{"formula": "LaAg4In", "sg": "F-43m", "xc": "r2SCAN meta-GGA", "energy of formation [eV per atom]": -0.29}
{"formula": "NaInS", "sg": "Cmcm", "xc": "DFT (PBEsol)", "energy of formation [eV per atom]": -0.75}
{"formula": "YHBrI", "sg": "P63mc", "xc": "MACE-MPA-0+D3(BJ) (machine-learned potential)", "energy of formation [eV per atom]": -1.67}
{"formula": "InGaPAs", "sg": "Pmm2", "xc": "HSE06 hybrid DFT", "remark": "doubtful: it includes the strain energy of another functional's geometry", "energy of formation [eV per atom]": -0.39}
{"formula": "BaRhO6I", "sg": "P312", "xc": "SCAN+rVV10", "energy of formation [eV per atom]": -1.48}
{"formula": "MgCd2ZnS3O", "sg": "Pm", "xc": "r2SCAN meta-GGA", "energy of formation [eV per atom]": -1.18}
{"formula": "InVO4", "sg": "I41/amd", "xc": "r2SCAN meta-GGA", "energy of formation [eV per atom]": -2.22}
{"formula": "AuAg3", "sg": "P-6m2", "xc": "r2SCAN meta-GGA", "energy of formation [eV per atom]": -0.02}
{"formula": "HfAl2", "sg": "P6/mmm", "xc": "RPA@r2SCAN", "remark": "doubtful: it includes the strain energy of another functional's geometry", "energy of formation [eV per atom]": -0.33}
{"formula": "Cd2NH", "sg": "R-3m", "xc": "r2SCAN meta-GGA", "energy of formation [eV per atom]": 0.53}
{"formula": "CaGeN", "sg": "P4/nmm", "xc": "SOGGA", "remark": "doubtful: it includes the strain energy of another functional's geometry", "energy of formation [eV per atom]": -0.76}
{"formula": "V2BC", "sg": "Amm2", "xc": "rev-vdW-DF2", "energy of formation [eV per atom]": -0.58}
{"formula": "A15 V3Au", "xc": "r2SCAN meta-GGA", "energy of formation [eV per atom]": -0.08}
{"formula": "VMo5Ge2", "sg": "P-4m2", "xc": "r2SCAN meta-GGA", "energy of formation [eV per atom]": -0.23}
{"formula": "RbKNb2O6", "sg": "I4mm", "xc": "r2SCAN+rVV10", "energy of formation [eV per atom]": -2.79}
{"formula": "Ba4Si2Se7S", "sg": "Pm", "xc": "DFT (PBEsol)", "energy of formation [eV per atom]": -1.51}
{"formula": "Ag2InGaO4", "sg": "P-3m1", "xc": "DFT (PBEsol)", "energy of formation [eV per atom]": -1.14}
{"formula": "V2S5", "sg": "P21/m", "xc": "optB88-vdW", "remark": "doubtful: it includes the strain energy of another functional's geometry", "energy of formation [eV per atom]": -0.73}
{"formula": "Sr2Pd", "sg": "Fm-3m", "xc": "MS2", "remark": "doubtful: it includes the strain energy of another functional's geometry", "energy of formation [eV per atom]": -0.30}
{"formula": "Bi2Sb2S2TeSe3", "sg": "Cm", "xc": "r2SCAN+D3(BJ)", "energy of formation [eV per atom]": -0.35}
{"formula": "WNiCu2", "sg": "P4mm", "xc": "HSE06 hybrid DFT", "energy of formation [eV per atom]": 0.21}
{"formula": "CuCdAlTe3", "sg": "Cm", "xc": "r2SCAN+D3(BJ)-ATM", "energy of formation [eV per atom]": -0.43}
{"formula": "Ni2PdO4", "sg": "Cmmm", "xc": "HSE06 hybrid DFT", "energy of formation [eV per atom]": -0.99}
{"formula": "Rb2KNbO4", "sg": "I-42m", "xc": "DFT (PBEsol)", "energy of formation [eV per atom]": -2.17}
{"formula": "Ti6Ru2ZnCd3", "sg": "I4mm", "xc": "MACE-MPA-0 (machine-learned potential)", "remark": "doubtful: it relaxed to a cell whose proportions differ from the given one's by over 8%", "energy of formation [eV per atom]": -0.21}
{"formula": "AgCuTl2Se4", "sg": "I-42m", "xc": "TPSS", "remark": "doubtful: it includes the strain energy of another functional's geometry", "energy of formation [eV per atom]": -0.15}
{"formula": "Cs2MgCdBr6", "sg": "Fm-3m", "xc": "PET-MAD-S 1.6 (machine-learned potential)", "energy of formation [eV per atom]": -1.79}
{"formula": "LaSn2Sb", "sg": "P4/mmm", "xc": "MACE-MPA-0 (machine-learned potential)", "energy of formation [eV per atom]": -0.61}
{"formula": "AgNiP", "sg": "P-6m2", "xc": "DFT (PBEsol)", "energy of formation [eV per atom]": -0.08}
{"formula": "SrZn2F6", "sg": "C2/m", "xc": "r2SCAN meta-GGA", "energy of formation [eV per atom]": -3.11}
{"formula": "Cu4HfTe4", "sg": "I-42m", "xc": "r2SCAN+SOC", "energy of formation [eV per atom]": -0.35}
{"formula": "W2MoGeC4", "sg": "P3m1", "xc": "r2SCAN meta-GGA", "energy of formation [eV per atom]": 0.49}